compound	space group	system	functional	remark	hole mass (harmonic mean over directions) [m_e]
SiCl2F3I	Cmce	at 0.5 GPa	r2SCAN+D3(BJ)-ATM	-	1.317
Cd₃SnSe₄	I4̄2m, no. 121	-	DFT (r2SCAN)	-	0.767
C₁₆H₁₀ZnN₄O₂	P1̄, no. 2	-	rVV10	doubtful	2.681
Ba₄Zr₃O₁₀	I4/mmm, no. 139	at 4 GPa	DFT (PBEsol)	doubtful	1.543